compound; system; functional; remark; result
hydroxyl-covered hexagonal La2O3(0001) bearing 10.0 OH groups per square nanometer; "C atom (in C2H6AlO; bonded to 2 H, C and Al) of the adsorbed product of the step O-AlEt2* + H2O → O-AlEt(OH)* + C2H6 (earlier: AlEt3 monomer binds at O-H and loses Et as C2H6), coverage 0.83 per nm²"; r2SCAN ΔSCF on r2SCAN+rVV10 geometries; "not checked against measurements; one of several forms of this termination; the surface is metastable, as it has a lower form; the product may have lower forms; a little less sure, as it converged slowly"; "C 1s CLS (ref. C bonded to 2 H, C and Al in AlEt3 gas) -1.52 eV; carbon 1s core-level shift, final-state component, relative to C bonded to 2 H, C and Al in gaseous triethylaluminum (TEAl) -0.82 eV"
amorphous Si3N4 with 4.3 NH2 and 4.3 NH per nm²; etch step (*N)3Si(NH2) + HCl(g) → (*N)2SiCl(NH2) + *NH (HCl breaking the Si-N back bond), at a site where one Si atom starts bonded to N at 1.73, N at 1.73, N at 1.79, N at 1.79 Å, 1.16 nm² cell; RPBE//r2SCAN+rVV10; "r2SCAN+rVV10 missed its lab check on barriers; a higher saddle may lie on the way; its edge-sharing tetrahedra may be unusually reactive; one patch of a glass that a learned potential made; one site of one small amorphous model; the saddle covers only a later part of the step; the surface is metastable, as it has a lower form"; "intrinsic barrier from the adsorbed state 1.59 eV; TS energy relative to separated reactants 0.84 eV"
hydroxylated (1-102) face of α-Al2O3 with 4.1 singly coordinated and 4.1 multiply coordinated OH groups per nm²; "band of the O-H stretch of hydrogen-bonded OH bonded to three Al (the lower in wavenumber of 2 such; one mode per cell) at the reacting site after the step O-H* + HfCl4 → O-HfCl3* + HCl, 1.2 nm² cell"; DFT (PBEsol); "not checked against measurements; the product may have lower forms"; IR intensity per cell with the field normal to the surface 150 km/mol
the reaction Mo(HCl)(NH)* → Mo(NH)* + HCl* on Mo/N-terminated β-Mo2N(001); -; harmonic transition-state theory on optB88-vdW//rev-vdW-DF2; the same calculation in rev-vdW-DF2 missed its lab check on barriers; "log10 of the rate constant of the forward reaction in s⁻¹ at 200 °C 9.2; log10 of the rate constant of the forward reaction in s⁻¹ at 300 °C 9.7; log10 of the rate constant of the forward reaction in s⁻¹ at 400 °C 10.2"
Hf0.25Zr0.75O2:Mg (Pca2₁, 6.25% cation-site substitution, 3.12% of O sites vacant for charge balance); stress-free, one quasi-random Zr23Hf7Mg2O62 cell, uniform polarization reversal through the tetragonal structure; r2SCAN+rVV10; -; "mean anion shift relative to the cation sublattice 0.494 Å; effective charge per anion over the polarization reversal path -1.98 e"
amorphous In-Ga-Zn oxide (In:Ga:Zn = 2:1:3); "O atom (bonded to 2 In, 1 Ga and 1 Zn; 3.87 Å from the defect) at interstitial H (charge -1; as H on metal; nearest metals In at 1.9 Å, In at 2.5 Å, In at 2.5 Å, Zn at 2.5 Å and Ga at 2.7 Å)"; HSE06 on r2SCAN geometries; "such values missed their lab check; a learned potential made the glass; usually not the lowest form at this charge"; ¹⁷O quadrupole coupling C_Q (eQV_zz/h) 3.52 MHz
a-InGaZnO (In:Ga:Zn = 3:2:1); "In atom (with a share of the trapped electrons; neighbours O at 2.13, 2.19 and 2.25 Å; nearest metal In at 2.90 Å; 4.35 Å from the defect) at interstitial H (charge -1; as a hydroxyl; nearest metals In at 2.6 Å, Zn at 2.6 Å, In at 2.7 Å, Ga at 2.8 Å and Ga at 3.0 Å)"; r2SCAN ΔSCF; "not checked against measurements; a learned potential made the glass; it may ionize in a larger cell; metals trap two of the electrons, and in HSE06 such forms are almost never as stable as charge +1; without the cell's charged background, about 0.2 eV higher per unit of positive charge"; indium 3d core-level binding energy minus its mean value in the film without defects -0.44 eV
shorted capacitor with O-ended RuO2(100) electrodes on both sides of monoclinic (P21/c) HfO2 (001); 8 cation planes thick, clamped to the polar phase's lattice, twofold axis a along the polar phase's long axis, rutile RuO2 strained to fit the film, single domain; LDA on r2SCAN+rVV10 geometries; "not checked against measurements; an electrode reconstructed; an interface reacted; an energy is sensitive to spin; an electrode reconstructed in the reference capacitor"; "energy measured from that of the same MIM capacitor with a polar film 4 meV per formula unit; interface and electrostatic-field part of the energy difference from the polar capacitor 0.49 J m⁻²"